compound	system	method	remark	result
crystalline W3Ir on amorphous HfSiO4 with 4.5 O/nm² between them	-	r²SCAN	a learned potential made the glass; this method failed its lab check	effective workfunction Φ$_{eff}$ 4.878 eV
Zn$_{0.8}$Ta$_{0.2}$O$_{1.3}$–1L-WS$_{2}$ interface	-	dielectric-dependent PBE0	a learned potential made the glass; this method failed its lab check	computed band gap of the dielectric 4.266 eV
molybdenum disilicide contact to silicon(001), with H segregated at the interface	-	r²SCAN	-	interfacial energy per unit area (γ$_{int}$) 1.71 J m⁻²
tetragonal Cr$_{5}$B$_{3}$(101) with a δ-Ni$_{2}$Si(001) overlayer	-	r2SCAN+rVV10	-	W$_{sep}$ 5.02 J m⁻²; shortest interatomic distance across the interface 1.99 angstrom; Φ(film) − Φ(substrate) -0.29 eV
fcc copper(111) with a cubic TiW(111) [bcc (111)] overlayer	-	r2SCAN+rVV10	-	W$_{sep}$ 3.24 J m⁻²; shortest interatomic distance across the interface 2.33 angstrom; Φ(film) − Φ(substrate) -1.66 eV
BaSi on 6H-SiC(0001)	-	r²SCAN	-	interfacial energy per unit area (γ$_{int}$) 1.84 J m⁻²
Pd$_{5}$B$_{2}$ contact to 6H-SiC(000$\bar{1}$)	-	r2SCAN with HSE06 band edges	this method failed its lab check	n-SBH 1.07 eV; p-SBH 1.84 eV
trigonal BaMg$_{2}$As$_{2}$(0001) with a monoclinic ditellurium pentoxide (100) overlayer	-	r2SCAN+rVV10 with HSE06 band edges	-	barrier height for holes going from the film to the substrate -2.83 eV; barrier height for electrons going from the substrate to the film -1.06 eV
cubic strontium oxide (100) with a tetragonal Hf$_{3}$Si$_{2}$(100) overlayer	-	r2SCAN+rVV10	-	shortest interatomic distance across the interface 2.01 angstrom; interfacial dipole 2.35 eV
tantalum digermanide contact to diamond(110)	-	r2SCAN with HSE06 band edges	this method failed its lab check	n-SBH 4.28 eV; p-SBH 1.02 eV
Ni2Ga3 on AlGaN2(10-10)	-	r²SCAN	-	interfacial energy per unit area (γ$_{int}$) 1.89 J m⁻²
orthorhombic iron diphosphide (010) contacted by B2 TiTc(110)	-	r2SCAN+rVV10 with HSE06 band edges	this method failed a lab check: a barrier's change between two metals on one substrate	n-SBH 0.36 eV; p-SBH 1.26 eV
zircon-type zirconium silicate (110) with a CsCl-type LiTl(110) overlayer	-	r2SCAN+rVV10	-	shortest interatomic distance across the interface 1.77 angstrom; interfacial dipole -0.66 eV
tetragonal Ga$_{2}$AsP(100) [zincblende (110)] with a silica(100) [P4$_{1}$2$_{1}$2] overlayer	-	r2SCAN+rVV10 with HSE06 band edges	-	barrier height for holes going from the film to the substrate -3.29 eV; barrier height for electrons going from the substrate to the film 2.51 eV
Pca21 ZrO2(100) on I4/mmm Ba4Sb2O(001)	-	r2SCAN+rVV10 with HSE06 band edges	-	barrier height for holes going from the film to the substrate -3.85 eV; barrier height for electrons going from the substrate to the film 0.70 eV
IrSn contact to N-terminated diamond(110)	-	r2SCAN with HSE06 band edges	this method failed its lab check	n-SBH 3.18 eV; p-SBH 2.12 eV
cubic lead titanate (100) with a hexagonal Ta$_{2}$GaC(0001) overlayer	-	r2SCAN+rVV10	this method failed a lab check: work of separation	W$_{sep}$ 3.17 J m⁻²
2H-AgAlO$_{2}$(10$\bar{1}$0) contacted by antiperovskite Ti$_{3}$InN(100)	-	r2SCAN+rVV10 with HSE06 band edges	this method failed a lab check: a barrier's change between two metals on one substrate	n-SBH 0.65 eV; p-SBH 2.22 eV
aluminum(111)/TiSi-ended Mn5Si3-type pentatitanium trisilicide (0001)	-	r2SCAN+rVV10	-	interface spacing 2.16 angstrom
P in place of Si at the interface of TiSi(001) on Si(111)	1.95×10¹⁴ per cm²	r²SCAN	the contact is strongly strained; an idealized interface; this method failed its lab check	E(impurity at interface) − E(impurity in bulk Si) -1.38 eV; interfacial segregation energy relative to bulk TiSi -0.61 eV; transfer energy from bulk Si to bulk TiSi -0.77 eV
Ta3Nb on amorphous Al2O3	-	r2SCAN with HSE06 band edges	a learned potential made the glass; doubtful	p-SBH 4.473 eV
orthorhombic ScAlN$_{2}$(100) [wurtzite (11-20)] with an orthorhombic platinum silicide (100) overlayer	-	r2SCAN+rVV10	this method failed a lab check: work of separation	W$_{sep}$ 3.01 J m⁻²
crystalline NbOs on amorphous HfO2 with 2 O/nm² between them	-	r2SCAN with HSE06 band edges	a learned potential made the glass; doubtful	p-SBH 3.797 eV
hafnium(0001)/bixbyite-type scandium oxide (110)	-	r2SCAN+rVV10	this method failed a lab check: a work of adhesion's change between two substrates	W$_{sep}$ 1.86 J m⁻²; work of adhesion (limited to the metal's work of cohesion) 1.86 J m⁻²; contact angle θ 98 degrees
R-3m TlErS2(0001) on Ibam Ba2ZnSb2(110)	-	r2SCAN+rVV10	-	W$_{sep}$ 0.67 J m⁻²; shortest interatomic distance across the interface 3.16 angstrom; interfacial dipole 0.48 eV
tetragonal hafnium oxide (100) contacted by orthorhombic vanadium monoboride (010)	-	r2SCAN+rVV10 with HSE06 band edges	this method failed a lab check: a barrier's change between two metals on one substrate	n-SBH 1.93 eV; p-SBH 4.38 eV
tetragonal tin dioxide (110) with a cubic boron phosphide (110) overlayer	-	r2SCAN+rVV10	-	W$_{sep}$ 1.72 J m⁻²; shortest interatomic distance across the interface 1.39 angstrom; interfacial dipole -0.65 eV
trigonal zirconium disulfide (0001) contacted by cubic ruthenium aluminide (111)	-	r2SCAN+rVV10 with HSE06 band edges	this method failed a lab check: a barrier's change between two metals on one substrate	n-SBH 0.25 eV; p-SBH 1.43 eV
junction between Al$_{0.875}$Ga$_{0.125}$As and GaAs$_{0.8125}$Sb$_{0.1875}$, strained to GaAs (110)	-	HSE06+SOC	-	barrier height for electrons going from the first layer to the second layer -0.101 eV; barrier height for holes going from the first layer to the second layer -0.818 eV; computed band gap of the first layer 1.961 eV; computed band gap of the second layer 1.042 eV
tetragonal AlInP$_{2}$(001) [zincblende (100)] with a tetragonal copper zinc germanium selenide (001) overlayer	-	r2SCAN+rVV10	-	W$_{sep}$ 1.55 J m⁻²; shortest interatomic distance across the interface 2.24 angstrom; interfacial dipole -0.37 eV
monoclinic hafnium trisulfide (001) contacted by bcc tantalum(110)	-	r2SCAN+rVV10 with HSE06 band edges	this method failed a lab check: a barrier's change between two metals on one substrate	n-SBH -0.01 eV; p-SBH 1.94 eV
P63/m Ba4Ta2O9(0001) on R3m Sb2TeSe2(0001)	-	r2SCAN+rVV10	-	W$_{sep}$ 0.22 J m⁻²; shortest interatomic distance across the interface 3.49 angstrom